Computed values

compound, space group, case, theory, remark, result
In4Te2SeS, R3m, "As substituting for Te (site 1 of 2), 1 in 8", SevenNet-0+D3(BJ) (machine-learned potential), -, substitution energy 0.81 eV
RuRh3, P63/mmc, "(0001) surface, 8.6 Å film", HISS, -, density of states within about 0.2 eV of the Fermi level 0.931 states/eV per atom
MgCd2Se3, C2, -, r²SCAN, -, mean distance from Cd to its 4 nearest neighbours 2.687 Å; mean distance from Mg to its 4 nearest neighbours 2.606 Å
SrCaAg4Ge2S8, P222, -, PET-OMat-S (machine-learned potential), -, volume 22.8 Å³/atom
(010)-oriented V5Cu surface, Cmmm, 6.0 Å thick layer, vdW-DF-cx, -, surface energy 3.49 J/m2
(100)-oriented Co2Cu5 surface, Immm, 3.7 Å thick layer, GGA-PBEsol, -, surface energy 2.15 J/m2
W3CoB3, Cmcm, "Mo_W defect (15-fold site), 1/18 substitution", r²SCAN, -, density of states within about 0.4 eV of the Fermi level 0.409 states/eV per atom
Ga6PAs5, Pm, "Si_Ga defect (site 3 of 6), 1/12 substitution", DFT-LDA, doubtful: it includes the strain energy of another functional's geometry, substitution energy 1.26 eV
Rh3PtAl4, P4/mmm, "neutral Pt-on-Al antisite (next to 8 Rh), 32-atom cell", HSE, -, density of states within about 0.4 eV of the Fermi level 0.287 states/eV per atom
rutile GeO2, P42/mnm, "Na substituting for Ge, 1 in 16", HSE, -, substitution energy 9.07 eV
CoPtAl2, P2_1, -, r²SCAN, -, density 9.500 g/cm³; mean distance to the nearest neighbour 2.447 Å; lattice constant a 4.746 Å; lattice constant b 4.769 Å; lattice constant c 4.757 Å; β of the conventional cell 90.08 °
(11-20)-oriented YHfPt4Ga2 surface, P-6m2, 8.6 Å thick layer, HISS, -, density of states within about 0.2 eV of the Fermi level 0.455 states/eV per atom